## Au cluster with 3 atoms on Ru(0001), lowest form found, unreacted with the surface
RPBE results
remark: the same calculation in r2SCAN+rVV10 missed its lab check
Eb = [n E_adatom/slab − E_cluster/slab − (n − 1) E_slab]/n: 0.02 eV
adatom detachment energy (one atom, final state an isolated adatom): 0.07 eV
formation energy per metal atom (reference: bulk metal): -0.31 eV
per-atom atomisation energy of the adsorbed cluster into gas-phase atoms, leaving the clean slab: 2.77 eV

## aluminum cluster (n = 6) on a bare WC(0001) substrate with an tungsten-terminated surface, lowest form found, unreacted with the surface
DFT (PBEsol) results
remark: the same calculation in r2SCAN+rVV10 missed its lab check; a much lower form may have been missed; a larger cell may hold a lower, longer shape
Eb = [n E_adatom/slab − E_cluster/slab − (n − 1) E_slab]/n: 1.10 eV
adatom detachment energy (one atom, final state an isolated adatom): 1.66 eV
formation energy per metal atom (reference: bulk metal): -0.73 eV
per-atom atomisation energy of the adsorbed cluster into gas-phase atoms, leaving the clean slab: 4.54 eV
energy to split into supported clusters of 4 and 2 atoms: 2.06 eV
energy to split into supported clusters of 3 and 3 atoms: 1.39 eV

## Ta cluster with 6 atoms on Cu(111), lowest form found, unreacted with the surface
RPBE results
remark: the same calculation in r2SCAN+rVV10 missed its lab check; a larger cell may hold a lower, longer shape
Eb = [n E_adatom/slab − E_cluster/slab − (n − 1) E_slab]/n: 2.38 eV
adatom detachment energy (one atom, final state an isolated adatom): 2.74 eV
formation energy per metal atom (reference: bulk metal): 1.76 eV
per-atom atomisation energy of the adsorbed cluster into gas-phase atoms, leaving the clean slab: 5.71 eV
energy to split into supported clusters of 4 and 2 atoms: 3.36 eV

## a 4-atom In cluster on a free monolayer of MoS2, with one top S in 16 missing, lowest form found, unreacted with the surface
HSE06+D3(BJ)//r²SCAN+rVV10 results
remark: the same calculation in r2SCAN+rVV10 missed its lab check; each separated part has a vacancy of its own; the program warned about an electronic state; the flat form isn't level
Eb = [n E_adatom/slab − E_cluster/slab − (n − 1) E_slab]/n: -0.41 eV